Computed values

methylated amorphous SiO2 as a model for SiOCH, with 2.8 Si–CH3 nm⁻² and 1.4 OH nm⁻², reaction C4H11O3Si* + H* → C4H10 + H2O3Si* at a full inhibitor layer of butyltrihydroxysilane (bound by Si(nBu)(OH)3 → SiC4H11O3* + H*; 2.8 per nm²), 1.45 nm² cell
functional: optB88-vdW//r2SCAN+rVV10
remark: r2SCAN+rVV10 missed its lab check on layers' densities and losses; one patch of a glass that a learned potential made; the slab may have a lower form
reaction barrier: 2.61 eV
reaction energy ΔE, products in the adsorbed state: -0.80 eV
overall reaction energy to the desorbed, non-interacting products: -0.18 eV
desorption energy of the gaseous by-product: 0.62 eV

oxygen vacancy in 1:4:1 amorphous In-Ga-Zn oxide (In:Ga:Zn cation ratio)
functional: HSE06
remark: a learned potential made the glass; not checked against measurements; the RPA puts such levels lower in energy
sample-to-sample standard deviation of the +2/0 charge-state transition level, between the ground-state sites of each charge: 0.20 eV

CH3I on Si-terminated tetragonal MoSi2(112)
functional: rev-vdW-DF2
shortest I–Si bond length between adsorbate and surface: 2.98 angstrom
longest C–H bond in the adsorbed species: 1.10 angstrom
C-I bond length of the adsorbed species: 2.16 angstrom

the reaction acac* → CH3C(O)CHC(CH2)O* + H* on Al/Ir-terminated IrAl(110), acac: acetylacetonate
functional: optB88-vdW//rev-vdW-DF2
remark: the same calculation in rev-vdW-DF2 missed its lab check
activation energy from the adsorbed reactant: 0.67 eV

amorphous phase of In-Ga-Zn-O with 1:1:2 cation stoichiometry, O atom (bonded to 1 In, 1 Ga and 1 Zn at 1.78 to 2.13 Å), defect-free, quenched sample 1
functional: r2SCAN
remark: such values missed their lab check; a learned potential made the glass; the sign means little, as η is near 1
¹⁷O quadrupolar coupling constant C_Q: -3.82 MHz
ηQ: 1

an isolated pair of neutral As and Sn atoms, lowest electronic state found, the interaction energy over the bare nuclei's repulsion
functional: scalar-relativistic r2SCAN
remark: not checked against measurements
Coulomb screening function at an internuclear distance of 0.3 Å: 0.126
Coulomb screening function at an internuclear distance of 0.35 Å: 0.0988
Coulomb screening function at an internuclear distance of 0.4 Å: 0.0799
Coulomb screening function at an internuclear distance of 0.45 Å: 0.0635
Coulomb screening function at an internuclear distance of 0.5 Å: 0.0505
Coulomb screening function at an internuclear distance of 0.6 Å: 0.0337

gaseous SnEt2, name: diethyltin
functional: ωB97M-V without VV10//ωB97X-D3(BJ)
remark: not checked against measurements
mean static electronic polarisability: 15.1 Å^3

free-standing (001) slab of polar orthorhombic (Pca21) HfO2 with 6 cation layers, polar axis c, at +1.5% biaxial strain, with 1 × (OH⁻ added on the positive face and H⁺ added on the negative face) per 27 Å² cell
functional: LDA on r2SCAN+rVV10 geometries
remark: not checked against measurements; rough, as the bare film leaves this phase
reaction energy relative to the bare film per pair of charges added to the surfaces, with uptake of H2O (negative if favorable): -1.538 eV

amorphous phase of In-Ga-Zn-O with 1:1:4 cation stoichiometry, O atom (bonded to 1 In and 3 Zn; 2.54 Å from the defect) at an O vacancy (charge +2; the missing O was bonded to 1 In and 3 Zn; nearest metals Zn at 2.0 Å, Zn at 2.3 Å, In at 2.4 Å, Zn at 2.6 Å and Zn at 3.3 Å)
functional: HSE06 on r2SCAN geometries
remark: such values missed their lab check; a learned potential made the glass
¹⁷O quadrupolar coupling constant C_Q: 2.51 MHz

the gas-phase dissociative electron attachment e⁻ + InMe(OEt) → InMe⁻ + OEt
functional: PBE0-D3(BJ)//ωB97X-D3(BJ)
remark: not checked against measurements; a structure keeps a stray imaginary mode
minimum energy thermochemically required for the reaction at 0 K: 1.52 eV

3C-SiC [F-43m], F on C's site, 3C polytype, charge +2, spin 1/2, about C3v symmetry, nucleus: F with 1 Si at 1.82 Å, part of the defect, 2.35 Å from the atom with the most spin
functional: HSE06
remark: probably depends on the cell's size; in a test radical the isotropic part was over 25% off the all-electron value
¹⁹F isotropic hfc constant: 1089 MHz
anisotropic ¹⁹F hyperfine constant b (A∥ = a + 2b): 5.08 MHz

amorphous InGaZnO4, Zn atom (bonded to 4 O; 3.81 Å from the defect) at interstitial H (charge -1; as H on metal; nearest metals Zn at 1.7 Å, Zn at 1.7 Å, Ga at 2.8 Å, Zn at 3.4 Å and Ga at 3.5 Å)
functional: r2SCAN
remark: not checked against measurements; a learned potential made the glass; usually not the lowest form at this charge; includes a lasting rearrangement of the glass; without the cell's charged background, about 0.2 eV higher per unit of positive charge; with the core hole its sign may differ
initial-state Zn 1s core-level shift (CLS) from the mean Zn binding energy in the defect-free film: -0.27 eV
Zn 1s binding energy shift in the initial-state approximation, relative to the same atom without the defect: 0.15 eV

Mo solute at the Σ3 (111)[1-10] STGB in fcc Cu, one solute atom per 0.66 nm²
functional: RPBE
remark: the same calculation in r2SCAN missed its lab check
segregation energy at the preferred site with respect to the substitutional position in bulk Cu (negative = exothermic): -0.03 eV

LiF(100), reaction LiI* → Li vacancy + LiI(g) at a top Li atom (originally bonded to 5 F), 1.18 nm² cell
functional: r2SCAN+rVV10
remark: not checked against measurements
ΔE_des of the etch product: 3.16 eV

[Bi(NH3)3(H2O)3]³⁺(aq), roughly octahedral, singlet
functional: ωB97M-V/SMD//B3LYP-D4 with no outer waters
Bi–N(ammine) Wiberg bond order: 0.49
smallest Bi–O(water) Wiberg bond index (WBI): 0.18
maximum Bi–OH₂ Wiberg bond index: 0.19

gas-phase dissociation MoOCl(NEt2) → MoOCl + NEt2
functional: PBE0-D3(BJ)//ωB97X-D3(BJ)
remark: not checked against measurements; a ground state's spin is unsure
bond dissociation energy at 0 K: 3.30 eV